DFT results

We ran HSE06 hybrid DFT on BaPt3Cu2 [P6/mmm] (+2.4% uniaxial strain along [0001], other dimensions held) and found that its density of states N(E) averaged over approximately E_F ± 0.2 eV is 0.216 states/eV per atom, its energy relative to the unstrained structure is 6.788 meV/atom and its stress along the uniaxial loading direction (positive for tension) is 4.950 GPa.